Computed values

r2SCAN meta-GGA gives an isolated sheet of In2AlGa3Se4S2 an energy of mixing from InGa2Se2S and InAl2Se2S as such sheets of -6.497 meV/atom.